Task: estimate the rVV10 result for a sheet of InSb2Se (two layers, parallel, Sb over Sb).
Answer: N(E) within ~0.2 eV of E_F 0.391 states/eV per atom and interlayer binding energy of the bilayer 0.645 J/m²